| crystal | system | method | remark | zinc-67 quadrupolar coupling C_Q [MHz] |
|---|---|---|---|---|
| a-InGaZnO4 obtained at a quenching rate of 270 K ps⁻¹ | Zn atom (bonded to 4 O at 1.89 to 2.09 Å), quenched sample no. 1, free of defects | LAK on r²SCAN geometries | such values missed their lab check; a learned potential made the glass | -26.8 |